formula; case; theory; r(Al–F) for the bond made in the reaction [angstrom]; MBO(Al–F) for the bond formed during the reaction
reactant complex of the gas-phase ligand exchange MoO2F2 + Al(N(CH3)2)3 → MoO2(N(CH3)2)F + Al(N(CH3)2)2F; S = 0; ωB97X-D3(BJ); 4.18; 0.00